Al2V2O7 [C2/c], at 600 K
functional: r²SCAN+U
frequency at 50% cumulative lattice thermal conductivity for 100 nm grains: 121 cm-1
frequency at 90% cumulative lattice thermal conductivity for 100 nm grains: 493 cm-1